| formula | space group | case | functional | remark | result |
|---|---|---|---|---|---|
| Mn₂Cr₆Co | Immm | - | DFT (PBEsol) | doubtful: the cell and its end members may not have kept one structure | ΔH_mix relative to Mn₈Co (I4/mmm) and Cr₈Co (I4/mmm) 26.95 meV per atom |
| CN | Pnnm | Ga-on-C substitution (Ga(C)), site fraction 1/32 | hybrid DFT (HSE06) | - | computed widest gap in the density of states around EF 3.260 eV; computed highest occupied to lowest unoccupied eigenvalue gap 1.081 eV; cell spin magnetic moment 1 Bohr magnetons; largest atomic spin magnetic moment 0.178 Bohr magnetons |
| ScCuGe | P-62m | (10-10) facet, 11.1 Å slab | HISS | - | vacuum work function 3.01 eV |
| Ge₃Si₇ | I-4m2 | neutral Si vacancy defect (v(Si)) (site 2 of 4), 50-atom simulation cell, Si-rich chemical potentials | DFT (PBEsol) | - | formation energy E_f 3.53 eV |